DFT results

hexagonal WC [P-6m2] was studied in r²SCAN, where its N(EF) equals 0.147 states/eV per atom.

CdI2-type I2Mg (biaxially strained by +2.4% in the (0001) plane, cell otherwise fixed) was studied in PBE+D3(BJ), where its mean distance to the closest neighbouring atom equals 2.941 Å, its shortest I–X distance (X in the first shell) equals 2.941 Å and its distance from iodine to the furthest atom in its first coordination sphere equals 2.941 Å.

Within PBE, ordered Hf0.5Zr0.5O2 [Pmmn, no. 59] (-0.5% [100] uniaxial strain) is found to have a total energy per atom referenced to zero strain of 0.215 meV/atom and a uniaxial stress (tension positive) of -1.067 GPa.

ordered Sr0.5Ca0.5Hf0.5Ti0.5O3 [F-43m, no. 216] was studied in r²SCAN, where its volume equals 12.7 Å^3/atom.

ordered PbHf0.5Zr0.5O3 [I4/m, no. 87] was studied in r²SCAN, where its calculated band gap Eg equals 2.59 eV.

Within PBE0, SrZrPd2Bi2 [R3m] is found to have a calculated smallest valence-to-conduction band gap at the same k-point of 1.127 eV.

O3SiZn [C2/m, no. 12] (+3% [010] uniaxial strain) was studied in PBE0@PBE, where its calculated band gap Eg equals 5.25 eV.

CGe5Si5Zr [Cm, no. 8] was studied in revPBE, where its enthalpy of formation equals 0.09 eV per atom.

B7GaN4Sb4 [Pmm2, no. 25] was studied in rev-vdW-DF2, where its density equals 4.254 g/cm³, its mean distance to the closest neighbouring atom equals 1.670 Å, its cell length a equals 6.412 Å, its lattice parameter b equals 7.068 Å, its lattice parameter c equals 5.930 Å and its ⟨d⟩ from the Sb site to its 3 NNs equals 2.387 Å.

matlockite-type ClOY was studied in PET-OMat-S (machine-learned potential), where its polycrystalline shear modulus in the Voigt-Reuss-Hill approximation equals 30.02 GPa, its Young's modulus (Voigt–Reuss–Hill average) equals 79.03 GPa, its C11 equals 150.1 GPa, its C12 equals 55.64 GPa, its C13 equals 57.61 GPa and its C33 equals 65.96 GPa.

ordered WGe0.5Si1.5 [I4_1md, no. 109] (+2% strain along the [001] axis, no transverse cell relaxation) was studied in MACE-MPA-0 (machine-learned potential), where its total energy per atom referenced to zero strain equals 9.037 meV/atom and its uniaxial stress (tension positive) equals 9.998 GPa.

Within PBE, STe2Zn3 [C222, no. 21] (under biaxial strain of -2.4% in the (001) plane) is found to have a volume of 26.2 Å^3/atom.

Al4CoNiPd2 [I4mm, no. 107] was studied in PBEsol, where its enthalpy of formation equals -0.72 eV per atom.

Within PET-OMat-S (machine-learned potential), MnHg [P4/mmm] (on the lattice of PdHg) is found to have a bulk modulus K of 75 GPa.

ordered Hg0.5Zn0.5Se0.5Te0.5 [R3m, no. 160] was studied in PBEsol, where its enthalpy of formation equals -0.33 eV per atom.

CaTiO3 [Pm-3m] (on the lattice of CaZrO3) was studied in GLLB-SC, where its calculated smallest valence-to-conduction band gap at the same k-point equals 3.801 eV. Measurements on unstrained CaTiO3 (orthorhombic perovskite, Pnma) find a smallest direct gap of 3.5 eV (Gamma-Gamma, approximate).

Within vdW-DF-cx, SbVS4 [P63/mmc] (no spin) is found to have a DOS within ~0.4 eV of EF of 0.648 states/eV per atom.

HfO8V2W [Cmmm, no. 65] (AFM, alternating (010) planes) was studied in PBE, where its density equals 7.277 g/cm³ and its mean distance to the closest neighbouring atom equals 1.971 Å.

Within PBE, rock-salt LiBr [Fm-3m] (+3.6% shear strain between [001] and [110]) is found to have a wavenumber of the lowest-lying optical phonon at the Brillouin zone centre (negative if imaginary) of 138.6 cm-1, a mean high-frequency relative permittivity of 3.416 and a static refractive index n(0) averaged over directions of 1.848. In the lab, unstrained LiBr (Fm-3m) shows an electronic permittivity of 3.2 (square of refractive index). In the lab, unstrained LiBr (cubic, Fm-3m) shows a refractive index of 1.778 (single crystal, at 1000 nm, 298 K).

A sheet of SnSb2Se2Te2 was studied in rVV10, where its cell length a equals 4.249 Å, its mean distance to the closest neighbouring atom equals 2.975 Å and its height difference Δz between the highest and lowest atoms equals 11.28 Å.

I2Ni2OS [Pmm2, no. 25] was studied in LDA, where its DOS within ~0.2 eV of EF equals 0.547 states/eV per atom.

Within PBEsol, B2 YZn [Pm-3m] (+2% biaxial strain in the (111) plane, other dimensions held) is found to have a DOS within ~0.2 eV of EF of 1.146 states/eV per atom, a ⟨vF⟩ of 2.956 10⁵ m/s, a total energy per atom referenced to zero strain of 7.806 meV/atom and a mean in-plane stress σ∥ (positive = tensile) of 2.996 GPa.

Li2NbOsSe6 [R3] was studied in SCAN, where its calculated band gap Eg equals 0.00 eV.

Al2C3Nb5 [R-3m, no. 166] (under biaxial strain of +1.5% in the (0001) plane) was studied in PBEsol, where its lattice strain perpendicular to the (0001) planes equals -1.174 %.